Computed values

Lu6Co2Al [Immm] by PBE → ΔE_f -0.30 eV/atom
ordered SrHf0.5Ti0.5O3 [P4/mmm], +0.5% uniaxial deformation along [100] by PET-OMat-S (machine-learned potential) → strain energy per atom 0.266 meV/atom, uniaxial normal stress (compression negative) 1.254 GPa
ordered NiSe0.5S0.5 [P-6m2] by AM05 → calculated energy band gap 0.00 eV
Ba2SrSi6 [P-3m1] by PBEsol → a-axis lattice constant 4.021 Å, lattice parameter c 15.43 Å, mass density 4.080 g/cm³, nearest-neighbor distance averaged over all atoms 2.683 Å
ordered Cd0.5Mg0.5Te [P4/mmm] by TPSS (remark: doubtful) → DOS within ~0.4 eV of E_F 0.186 states/eV per atom
Hg6S5Se [P-3m1], on the lattice of Pb6S5Se by PBEsol → nearest-neighbor distance averaged over all atoms 2.818 Å, mean bond length between the Hg site and its 6 nearest neighbours 2.980 Å
LiCuSn2 [P-3m1] by LDA → DOS within ~0.2 eV of E_F 0.348 states/eV per atom, mean carrier speed at the Fermi energy 9.109 10⁵ m/s
B2NAs [P-6m2] by rev-vdW-DF2 → ΔE_f 0.68 eV/atom
Fe2Pt3Ni3 [P-4m2] by PET-OMat-S (machine-learned potential) → volume per atom 12.9 Å^3/atom
Ta4WTi2C7 [Cm] by AM05 → DOS within ~0.4 eV of E_F 0.315 states/eV per atom
Sn6C5Ge [P31m] by MACE-MPA-0 (machine-learned potential) → bulk elastic modulus 109 GPa
ordered SnS1.75Se0.25 [P3m1], +1.5% uniaxial deformation along [0001] by PBE+D3(BJ) → a-axis lattice constant 3.684 Å, lattice parameter c 23.72 Å, mass density 4.636 g/cm³, nearest-neighbor distance averaged over all atoms 2.597 Å, smallest first-neighbour distance of selenium 2.687 Å, longest center-to-vertex distance in the Se coordination polyhedron 2.687 Å
Y2Sc2BN5 [R3m] by PET-OMat-S (machine-learned potential) → ΔE_f -1.06 eV/atom
La2MnScO6 [P4/mmm], at 3 GPa by PBEsol → a-axis lattice constant 3.942 Å, lattice parameter c 7.717 Å, mass density 6.561 g/cm³, nearest-neighbor distance averaged over all atoms 2.079 Å, mean bond length between the Mn site and its 6 nearest neighbours 1.927 Å
orthorhombic perovskite yttrium scandate, +4.5% (001) biaxial strain by MS2 → calculated energy band gap 4.63 eV [experiment: YScO3 (amorphous): band gap 6.0 eV (film)]
ordered Sn0.5Ge0.5 [P63mc] by PBE → Voigt–Reuss–Hill shear modulus 29.76 GPa, VRH-averaged elastic modulus E 73.65 GPa, elastic stiffness constant C11 90.25 GPa, elastic stiffness constant C12 29.40 GPa, elastic stiffness constant C13 19.38 GPa, elastic stiffness constant C33 104.1 GPa